{"compound": "Pt₄Hf₃Sc", "space_group": "Pm", "method": "r2SCAN", "shortest Hf–Pt distance [Å]": 2.70, "shortest Sc–Pt distance [Å]": 2.73}
{"compound": "Ni₇TiSb₂As₂", "space_group": "I4/mmm", "method": "r2SCAN", "volume-normalised absorption cross-section of a small spherical particle in water over 400–700 nm [μm²/μm³]": 14, "volume-normalised absorption cross-section of a small spherical particle in water over 700–1350 nm [μm²/μm³]": 3.7}
{"compound": "CuFrO₂", "space_group": "Cmcm", "method": "r2SCAN", "theoretical smallest direct band-gap energy E_g,dir [eV]": 1.60, "theoretical band gap with SOC [eV]": 1.33, "theoretical lowest direct bandgap including spin-orbit interaction [eV]": 1.59}
{"compound": "MgCuAg₂Ba₂F₁₄", "space_group": "C2/c", "method": "r2SCAN shifted to the HSE06 gap", "index of refraction along b at a wavelength of 589 nm": 1.44, "589 nm refractive index for polarization 41° off the c-axis": 1.69, "principal refractive index at 589 nm (41° from a)": 1.95}
{"compound": "HgAg₂SiTe₄", "space_group": "I4̄2m", "method": "r2SCAN+rVV10", "distance to the convex hull [meV atom⁻¹]": 15, "E_coh [eV/atom]": 2.84, "ρ [g/cm3]": 6.40, "heat of formation with spin-orbit effects included [eV/atom]": -0.094}
{"compound": "VCrY₂O₈", "space_group": "F222", "method": "GW (G0W0@HSE06)", "theoretical smallest direct band-gap energy E_g,dir [eV]": 2.89, "theoretical band gap with SOC [eV]": 2.64, "abs(E_VBM↑ − E_VBM↓) [eV]": 2.00, "CBM splitting between the two spin channels [eV]": 0.54, "QP renormalization factor Z_VBM": 0.76, "spectral weight of the quasiparticle peak at the CBM": 0.76}
{"compound": "RhCoCa₃O₆", "space_group": "C2/c", "method": "r2SCAN+U", "distance to the convex hull [meV atom⁻¹]": 20, "ρ [g/cm3]": 4.81}
{"compound": "Pd₁₃Ni₂", "space_group": "P1̄", "method": "r2SCAN", "bulk modulus [GPa]": 181}
{"compound": "Sn₂Mn₃", "space_group": "Pnma", "method": "r2SCAN", "mean atoms-in-molecules (AIM) charge on Mn [e]": 0.31, "mean atoms-in-molecules (AIM) charge on Sn [e]": -0.46}
{"compound": "Al₂Ga₂Au₅", "space_group": "P1̄", "method": "r2SCAN", "mean Au Bader volume [Å³]": 23.2, "mean Ga Bader volume [Å³]": 13.8, "mean Al Bader volume [Å³]": 7.2}
{"compound": "WO(PO4)", "space_group": "Pna21", "method": "HSE06", "max abs(m) in W atomic spheres [μB]": 0.39}
{"compound": "AuTl₅Cl₄", "space_group": "I4/m", "method": "r2SCAN+rVV10 shifted to the HSE06 gap", "ideal PCE at 0.5 μm absorber thickness (direct transitions only) [%]": 27.7}